pristine copper (111) substrate, Ge atom (in Ge2H5; bonded to 3 H and Ge) of reacted Ge2H6 (split into Ge2H5 (on Cu) and H (on Cu)), surface concentration Γ = 1.14 nm⁻² by RPBE ΔSCF on r²SCAN+rVV10 geometries (remark: not checked against measurements; a 3p hole stands in for the 3d one; other products may be lower) -> Ge 3d5/2 core-level shift relative to Ge bonded to 3 H and one Ge in gas-phase Ge2H6 after adding the work function of the adsorbate-free surface -2.02 eV
clean Si-Co-Si trilayer-terminated CoSi2(111), Ge atom (in GeH2; bonded to 2 H, and to Co and Si of the surface) of reacted GeH4 (split into GeH2 (on Co and Si) and 2 × H (on Si)), surface concentration Γ = 0.91 nm⁻² by PBEsol ΔSCF on r²SCAN+rVV10 geometries (remark: not checked against measurements; a 3p hole stands in for the 3d one; other products may be lower) -> shift in Ge 3d5/2 core ionisation energy (binding energy plus adsorbate-free surface work function) relative to germanium attached to 4 H in GeH4 gas -2.01 eV
pristine NiSi(010) in the Pnma setting with b as the smallest lattice parameter, Ge atom (in Cl2Ge; bonded to 2 Cl, and to Ni of the surface) of reacted GeCl4 (split into Cl3Ge (on Ni and Si) and Cl (on Si)), surface concentration Γ = 0.89 nm⁻² by r²SCAN ΔSCF on r²SCAN+rVV10 geometries (remark: not checked against measurements; the thin slab distorts; the surface is metastable, as it has a lower form; a 3p hole stands in for the 3d one; other products may be lower) -> shift in Ge 3d5/2 core ionisation energy (binding energy plus adsorbate-free surface work function) relative to germanium attached to 4 Cl in GeCl4 gas -4.27 eV, initial-state (IS) shift of the Ge 3d5/2 core-electron binding energy from that of Ge attached to 4 Cl in gaseous GeCl4, corrected by adding the adsorbate-free surface's work function -1.15 eV, core-hole screening part of ΔE_B(Ge 3d5/2) relative to Ge coordinated by 4 Cl in GeCl4(g), with the adsorbate-free work function Φ added -3.12 eV
Mo(110) surface with a 1/2 ML (2×1) oxygen overlayer in threefold sites, Ge atom (bonded to 4 H) of intact adsorbed GeH4, surface concentration Γ = 0.89 nm⁻² by RPBE ΔSCF on r²SCAN+rVV10 geometries (remark: not checked against measurements; a 3p hole stands in for the 3d one; at best metastable, as a reacted form is lower) -> shift in Ge 3d5/2 core ionisation energy (binding energy plus adsorbate-free surface work function) relative to germanium attached to 4 H in GeH4 gas -1.71 eV
hydroxylated α-Al2O3(0001), with 15.3 bridging OH per nm², Ge atom (bonded to 2 Cl, and to O of the surface) of intact adsorbed GeCl2, coverage 0.73 per nm² by HSE06 ΔSCF on r²SCAN+rVV10 geometries (remark: not checked against measurements; a 3p hole stands in for the 3d one) -> germanium 3d5/2 core-electron binding energy shift (ΔCEBE) from Ge bonded to 2 Cl in gaseous GeCl2 -3.19 eV
clean RuAl(110) surface, Ge atom (in ClGe; bonded to Cl, and to 2 Ru of the surface) of reacted GeCl4 (split into ClGe (on Ru) and 3 × Cl (on Al and Ru)), surface concentration Γ = 1.00 nm⁻² by RPBE ΔSCF on r²SCAN+rVV10 geometries (remark: not checked against measurements; a 3p hole stands in for the 3d one; other products may be lower) -> shift in Ge 3d5/2 core ionisation energy (binding energy plus adsorbate-free surface work function) relative to germanium attached to 4 Cl in GeCl4 gas -5.27 eV
H/Si0.5Ge0.5(100)-(2×1) with two H per dimer, one on each atom, Ge atom (in Cl3Ge; bonded to 3 Cl, and to Ge of the surface) of reacted GeCl4 (split into Cl3Ge (on Ge) and Cl (on Si)), surface concentration Γ = 0.82 nm⁻² by r²SCAN ΔSCF on r²SCAN+rVV10 geometries (remark: not checked against measurements; one random arrangement of the alloy; a 3p hole stands in for the 3d one; other products may be lower) -> germanium 3d5/2 core-electron binding energy shift (ΔCEBE) from Ge bonded to 4 Cl in gaseous GeCl4 -3.54 eV, Ge 3d5/2 XPS shift due to initial-state effects, relative to Ge with 4 bonded Cl neighbors in GeCl4 vapor -1.54 eV, final-state relaxation contribution to the Ge 3d5/2 chemical shift from germanium bonded to 4 chlorine atoms in the free GeCl4 molecule -2.00 eV
pristine rhodium (111) substrate, Ge atom (bonded to 3 Rh of the surface) of reacted GeCl4 (split into Ge (on Rh) and 4 × Cl (on Rh)), surface concentration Γ = 1.01 nm⁻² by PBEsol ΔSCF on r²SCAN+rVV10 geometries (remark: not checked against measurements; a 3p hole stands in for the 3d one; other products may be lower) -> shift in Ge 3d5/2 core ionisation energy (binding energy plus adsorbate-free surface work function) relative to germanium attached to 4 Cl in GeCl4 gas -5.32 eV